Computed values

ωB97X-D3(BJ) run on protonolysis reaction RhCl₃ + (CH₃)₃CNH₂ → Rh((CH₃)₃CNH)Cl₂ + HCl in the gas phase finished: length of the reacting H–N bond in the second reactant = 1.02 Å, MBO of the reacting H–N bond in reactant 2 = 0.99